Simulation summary

Crystal	Space group	System	Method	Remark	Result	experiment
CuO	No. 64	on the lattice of SnO	DFT (LDA)	doubtful: it relaxed to a cell whose proportions differ from the given one's by over 8%	DOS within ~0.4 eV of E_F 1.258 states/eV per atom; largest single-site spin moment (m_max) 0.000 Bohr magnetons	unstrained CuO (C2/c): ordered moment 0.6 μB (for Cu, approximate)
SrCa3Pt2Pd	R-3m	R-3m order with 50% unlike pairs	DFT-r2SCAN	-	DOS within ~0.4 eV of E_F 0.308 states/eV per atom; relative energy vs. the R3m ordering with 50% heteroatomic pairs 0.314 meV/atom	-
Nb3SnS5Se3	P3m1	-	r²SCAN+rVV10	-	DOS within ~0.4 eV of E_F 0.488 states/eV per atom	-
PuIn₂	No. 65	+2.25% biaxial strain in the (100) plane	DFT-PBEsol	not the ground state	DOS within ~0.4 eV of E_F 2.556 states/eV per atom; largest single-site spin moment (m_max) 5.240 Bohr magnetons; strain energy per atom 6.839 meV/atom; average of the two in-plane principal stresses (tension taken as positive) 1.890 GPa	-
CoFe8Ni3	P2/m	-	HSEsol	-	DOS within ~0.4 eV of E_F 0.222 states/eV per atom; spin polarization near the Fermi level 3.89 %; largest single-site spin moment (m_max) 3.326 Bohr magnetons	-
Ti₂NbNi₃Cu₃Al₃	No. 44	-	DFT-HSE06	-	DOS within ~0.4 eV of E_F 0.225 states/eV per atom	-
TaRu₅CoAl₅	No. 119	-	DFT-HSE06	-	DOS within ~0.4 eV of E_F 0.320 states/eV per atom	-
Hf₄Ir₃RhPt₄Zn₄	No. 215	-	SCAN+rVV10	-	DOS within ~0.4 eV of E_F 0.484 states/eV per atom	-